DFT results

Compound; Space group; Method; Remark; Incompressibility [GPa]
GaAl3Sb3P; R3m; optB88-vdW; -; 54
CoMnCaP2; I-4m2; DFT (PBEsol); -; 106
Al2CdSeTe3; P1; DFT (PBEsol); -; 31
Al4Ga3ZnCa2; P-4m2; PET-OMAD-S (machine-learned potential); -; 58
AlIn3S2Se4; Cm; PET-MAD-S 1.6 (machine-learned potential); -; 21
In2Zn2NiPdNb2; P-4m2; MACE-MPA-0 (machine-learned potential); doubtful: it relaxed to a cell whose proportions differ from the given one's by over 8%; 117
FeV3Nb2; R-3m; hybrid DFT (HSE06); -; 227
NaAgTiF6; P312; hybrid DFT (HSE06); -; 26
Mg2SCl2; R-3m; PET-OMat-S+D3(BJ) (machine-learned potential); -; 35
Al2Cu2NiIrAg2; P-4m2; DFT (PBEsol); -; 167
Mo3CrZrHf; R3m; PET-OMat-S (machine-learned potential); -; 187
CdBeSSe; Pmm2; DFT (PBEsol); -; 70
NbMoB2; Amm2; DFT (PBEsol); -; 302
GaTi5; Cmmm; hybrid DFT (HSE06); -; 125
Au5Ni; P4/mmm; PET-OMat-S (machine-learned potential); -; 142
LaNiCuSi; P63mc; DFT (PBEsol); -; 103
Mo5Hf; P4/mmm; DFT (PBEsol); -; 239
Sn2Pd2CuAg3; Amm2; DFT (PBEsol); -; 129
SnPt2ZnSr; I-4m2; DFT (PBEsol); -; 100
CaLi4P2; R-3m; DFT (PBEsol); -; 47
Mo6W; R-3m; DFT (PBEsol); -; 286
Ba3As5PN8O6; P1; DFT (PBEsol); doubtful: the cell isn't fully relaxed; 73
Ru2CaSiGe; I4mm; DFT (PBEsol); -; 123
GaPtLa; P63/mmc; SevenNet-l3i5 (machine-learned potential); -; 80